According to DFT (r2SCAN), InCr₄Se₈ (F-43m) has a net magnetization of 0.43 T and a spin polarization at EF of 100 %. According to DFT (r2SCAN), PdCu2Zn8 (Imm2) has a R(450 nm) of 62 %, a R(550 nm) of 63 %, a R(633 nm) of 64 % and a R(650 nm) of 66 %. According to DFT (r2SCAN), Ba2PtSn3 (Fmmm) has an unscreened Drude plasma energy of 2.53 eV, a minimum principal-axis bare plasma energy ħω_p,min of 1.47 eV, an energy of the lowest-lying plasmon of 10.78 eV, a solar absorptance αs (opaque) of 55 %, a light transmittance τv of a 10 nm layer of 37 % and a hyperbolic bandwidth of 0.00 eV. At the hybrid DFT (HSE06) level, RbNdP4O12 (P21/c) (remark: 4f levels left out) shows a computed Eg^dir of 7.47 eV. At the hybrid DFT (HSE06) level, CoGaAlO4 (P41) shows a computed Eg^dir of 3.63 eV. According to r2SCAN+rVV10, C10H8Br4Cu2S8 (P21/c) has a perceptual lightness L* of 44, a color coordinate a* of -1, a CIE 1976 b* coordinate of -7 and a C* value in CIELAB color space of 7. According to DFT (r2SCAN), CrRh4Ir (Cmmm) (remark: metallic, and in good metals electrons carry most of the heat) has a bulk/shear modulus ratio of 1.58, a longitudinal acoustic velocity of 6.02 km/s, a transverse sound velocity of 3.53 km/s, an average sound velocity of 3.91 km/s, a Debye temperature (ΘD) of 487 K and a κL,min of 1.3 W m⁻¹ K⁻¹. At the DFT (r2SCAN) level, ScMgIrZn (F-43m) (remark: metallic, and in good metals electrons carry most of the heat) shows a bulk/shear modulus ratio of 2.60, a longitudinal acoustic velocity of 4.63 km/s, a transverse sound velocity of 2.33 km/s, an average sound velocity of 2.62 km/s, a Debye temperature (ΘD) of 306 K and a κL,min of 0.80 W m⁻¹ K⁻¹. According to DFT (r2SCAN), V₂Co₂Zn (P4/mbm) has a DOS at EF of 0.50 per eV per atom. According to r2SCAN+rVV10, Ba₅PbI₄ (I4/m) has a ħω_p of 2.77 eV, an RMS Fermi velocity of 5.38 ×10⁵ m/s, a ρλ of 35.6 ×10⁻¹⁶ Ω m², an ωp,min of 2.57 eV, a maximum Drude plasma frequency of 3.12 eV and a product of resistivity and electron mean free path along the most favourable axis of 28.7 ×10⁻¹⁶ Ω m². According to r2SCAN+rVV10, BaScBi₃ (Pbcm) has a ħω_p of 3.99 eV, an RMS Fermi velocity of 6.24 ×10⁵ m/s, a ρλ of 31.5 ×10⁻¹⁶ Ω m², an ωp,min of 0.35 eV, a maximum Drude plasma frequency of 4.90 eV and a product of resistivity and electron mean free path along the most favourable axis of 20.3 ×10⁻¹⁶ Ω m². At the r2SCAN shifted to the HSE06 gap level, LaHo3S6 (P21/m) (remark: 4f levels left out) shows a computed optical absorption onset relative to Eg of 0.76 eV, a direct absorption onset at α = 10 μm⁻¹ of 3.71 eV, a 589 nm absorption coefficient due to k-conserving transitions of 0.025 per μm and a photovoltaic efficiency limit of a 0.5 μm film from direct optical transitions of 8.4 %.